First-principles data

According to HSE06 hybrid DFT, Ga$_{3}$AlP$_{2}$Sb$_{2}$ [R3m, no. 160] has a formation energy of -0.32 eV/atom.

At the MACE-MPA-0 (machine-learned potential) level, K$_{2}$InGaS$_{4}$ [I$\bar{4}$, no. 82] shows a formation energy of -0.97 eV/atom.

According to DFT-LDA, LiHgI3 [C2/m] (remark: doubtful: it includes the strain energy of another functional's geometry) has a formation energy of -0.96 eV/atom.

At the r2SCAN meta-GGA level, AgInSe2 [P3m1] shows a formation energy of -0.44 eV/atom. In the lab, AgInSe2 (I-42d) shows a formation enthalpy of -241.8 kJ/mol.

At the DFT (PBEsol) level, Ni2Si3 [P63/mmc] shows a formation energy of -0.49 eV/atom.

At the DFT (PBEsol) level, ErAlO$_{3}$ [R$\bar{3}$c, no. 167] shows a formation energy of -3.31 eV/atom.

At the SCAN+rVV10 level, Li$_{3}$PS$_{4}$ [P$\bar{4}$3m, no. 215] shows a formation energy of -1.12 eV/atom.

According to HSE06 hybrid DFT, Mg4LaAg [P4/mmm] has a formation energy of -0.12 eV/atom.

According to r2SCAN meta-GGA, Cu5InTe [P4/mmm] has a formation energy of 0.07 eV/atom.

At the HSE06 hybrid DFT level, Sc$_{2}$Se [P4/nmm, no. 129] shows a formation energy of -1.20 eV/atom.

According to HSE06 hybrid DFT, Cu$_{2}$HgSnSTe$_{3}$ [Cm, no. 8] has a formation energy of -0.29 eV/atom.

At the SCAN level, InAl$_{2}$SbAs$_{2}$ [P3m1, no. 156] (remark: doubtful: it includes the strain energy of another functional's geometry) shows a formation energy of -0.36 eV/atom.

At the r2SCAN+D3(BJ) level, CsBH$_{4}$ [F$\bar{4}$3m, no. 216] shows a formation energy of -0.47 eV/atom. Experimentally, CsBH4 (Fm-3m) has a formation enthalpy of -264 kJ/mol, or -0.456 eV/atom (298 K).

At the SevenNet-l3i5+D3(BJ) (machine-learned potential) level, Zn$_{2}$HfO$_{4}$ [C2/m, no. 12] shows a formation energy of -2.31 eV/atom.

At the rVV10 level, Sb$_{2}$S$_{2}$Se [R$\bar{3}$m, no. 166] shows a formation energy of -0.30 eV/atom.

At the r2SCAN meta-GGA level, LaSeF [P6$_{3}$mc, no. 186] shows a formation energy of -3.19 eV/atom.